r2SCAN+rVV10 predicts that isolated Sn atom on defective free-standing ML 1H-MoSe$_2$ (one V_Se, upper Se sublayer) (at the energy maximum along the penetration reaction coordinate) has a vertical displacement from the sheet midplane, upward positive of 0.87 Å, a Bader charge on the Sn atom of 0.37 e, a Hirshfeld magnetic moment of Sn of 0.08 μB, a total spin magnetic moment of 0 μB, a r$_{min}$(Sn–Mo) of 2.56 Å and a r$_{min}$(Sn–Se) of 2.73 Å.
r2SCAN+rVV10//rev-vdW-DF2 gives HCOOH* → HCOO* + H* on EtCp-precovered Ru(0001) (1.3 EtCp/nm²) (slab area 1.59 × 10⁻¹⁴ cm² per cell) (remark: the same calculation in rev-vdW-DF2 missed its lab check on clean surfaces' barriers; the clean surface's cell may differ in width) a transition-state energy relative to that on the clean surface, both referenced to the gas phase of -0.08 eV.
RPBE predicts that Ta (space group #229) (stretched along [111] with all other stress components relaxed to a constant 4 GPa hydrostatic pressure, stress and strain in excess of their hydrostatic values) (remark: past the first instability in r2SCAN) has a true tensile stress at 37.5% strain of 29.3 GPa and a true tensile stress at 40% strain of 28.2 GPa.
DFT (r2SCAN) predicts that an isolated [110] nanowire with a diameter of 0.49 nm, made of Al1 Rh1 (space group #221) (6-atom Al$_3$Rh$_3$ repeat unit, axial transport at 300 K) (remark: not checked against measurements; gapped, so only thermal carriers conduct and the value is very unsure) has a ballistic conductance of 0.119 G₀, a ballistic conductance normalised to cross-sectional area of 0.0491 ×10¹⁵ S/m², a bulk-normalized ballistic conductance per area of 0.119 and a CRTA conductivity divided by the bulk value at identical τ of 0.0532.
ωB97M-V//ωB97X-D3(BJ) gives cleavage of the ZrF$_4$–NH$_3$ bond in gas-phase ZrF$_4$(NH$_3$) (remark: not checked against measurements) a BDE(0 K) of 0.96 eV.
DFT (r2SCAN) predicts that Si dangling bond back-bonded to one Ge, one O and one Si near the interface of HfO$_2$/SiO$_2$ on Si$_{0.75}$Ge$_{0.25}$(001) pseudomorphically strained to Si (0.6 Å into the Si0.75Ge0.25 from interface 1, the upper (001) face of Si0.75Ge0.25 against SiO2, total charge +1, reaction: Si-H → bare Si + H in a nearby bond) (remark: one path at one site in one model; only H's modes are counted; the same calculation in HSE06 missed its lab check) has a change in forward barrier height due to zero-point energy, for hydrogen of -0.077 eV, a ΔE$_{ZPE}$‡ (forward, D) of -0.055 eV, a zero-point energy correction to the reverse barrier for hydrogen of -0.060 eV, a ZPVE correction to the reverse reaction barrier with D of -0.042 eV, a change in reaction energy due to zero-point energy, for hydrogen of -0.018 eV and a ΔE$_{ZPE}$ (reaction, D) of -0.012 eV.
transition-state theory on HSE06-D3(BJ)//r2SCAN+rVV10 (no better than guessing on published processes) predicts that the initial uptake of Si3H8 with no inhibitor on Si(100)-(2×1), with one H on each dimer atom versus amorphous SiO2 with 4.1 OH per nm² (precursor at 10 Pa) (remark: r2SCAN+rVV10 missed its lab check on sticking probabilities; first steps on ideal surfaces, not a film's selectivity; one patch of a glass that a learned potential made; the slab has a lower form; this approach missed its lab check on selectivity) has an uptake-rate ratio of hydrogen-passivated silicon to SiO$_2$ at 400 °C (log10 scale) of -4.7, an uptake-rate ratio of hydrogen-passivated silicon to SiO$_2$ at 500 °C (log10 scale) of -3.9 and an uptake-rate ratio of hydrogen-passivated silicon to SiO$_2$ at 600 °C (log10 scale) of -3.3.
ωB97M-V without VV10//ωB97X-D3(BJ) predicts that gaseous Ir(PF3)2 (name: bis(trifluorophosphine)iridium) (remark: not checked against measurements) has an average static electronic dipole polarizability of 13.2 Å^3.
r2SCAN + defect scattering theory gives Ga on Al's site in NiAl (space group Pm-3m) (remark: not checked against measurements) a dρ_0/dc (c → 0) of 0.110 μΩ cm per at.%.
r2SCAN-D4//ωB97X-D3(BJ) predicts that the dissociative attachment of a free electron to GeFCl$_2$ (gas phase, products GeCl$_2$⁻ and F) (remark: not checked against measurements) has a minimum energy thermochemically required for the reaction at 0 K of 1.82 eV.
r2SCAN-D4//ωB97X-D3(BJ) gives dissociative electron ionisation of isolated Si(NH$_3$) (products: Si, NH$_3$⁺, 2 e⁻) (remark: not checked against measurements) a minimum energy thermochemically required for the reaction at 0 K of 11.02 eV.
HSE06 ΔSCF gives an O atom (bonded to 2 Si at 1.61 to 1.62 Å with an angle of 165°; 2.9 Å from the defect's centre; 2.5 Å into the amorphous SiO2 from the interface at the Si face (0001) of 4H-SiC) at a Si dangling bond (backed by three C) with added F (charge 0; 0.1 Å into the 4H-SiC from the interface at the Si face (0001) of 4H-SiC) in a stack of SiO2 on the polar faces of 4H-SiC (remark: atoms' shifts narrowly missed their lab check; one small model of the interface) an O 1s chemical shift relative to the same atom in the absence of the defect of -0.18 eV.
hybrid DFT (HSE06) gives B1 Si2 Ti6 (space group #189) (r2SCAN-relaxed structure) a resistivity–mean free path product for transport along a, constant-λ approximation of 46.9 ×10⁻¹⁶ Ω m², a resistivity–mean free path product for transport along c, constant-λ approximation of 7.90 ×10⁻¹⁶ Ω m² and a ρ×λ figure of merit (constant mean free path, from the isotropic average of the conductivity tensor) of 17.7 ×10⁻¹⁶ Ω m².
r2SCAN+rVV10 gives the reaction C5H7O2* + H2 → Hacac + H* at a full inhibitor layer of acetylacetone (enol) (bound by Hacac + OH* → C5H7O2* + H2O; 3.1 per nm²) on amorphous Ta$_2$O$_5$ with 4.7 OH per 100 Å² of surface (1.27 nm² of surface per supercell) (remark: one patch of a glass that a learned potential made; the slab has a lower form) a zero-point energy correction to the transition-state energy relative to the separated reactants of 0.13 eV.
a mean-field microkinetic model on RPBE//rev-vdW-DF2 (worse than guessing on published processes) predicts that thermal ALD of CoSi2 on Si-terminated CoSi2(111) from Co(tmeda)Cl2, then SiH2Cl2 (doses: 10 Pa for 2 s then 100 Pa for 10 s, with 5 s purges, tmeda: tetramethylethylenediamine) (remark: this model missed its lab check; growth from the precursor alone may be false; the precursor already loosens a ligand as it lands; the model has no sink for the precursor's carbon, so any that stays limits growth; some by-products' volatility is assumed; saturation is unsure, as dense layers rebuild the surface; no growth of CoSi2; that may be false, as this functional puts deposition too far uphill) has a net Co GPC at 400 °C of 0.00 atoms/nm² and a net Si GPC at 400 °C of 0.00 atoms/nm².
ωB97M-V/C-PCM//B3LYP-D4 with no outer waters and a literature proton hydration energy gives the acid–base equilibrium [W(OH)2(H2O)4]²⁺ ⇌ H⁺ + [W(OH)3(H2O)3]⁺ in aqueous medium (remark: the same calculation in ωB97M-V/SMD missed its lab check) an acid dissociation exponent at 25 °C of -10.4.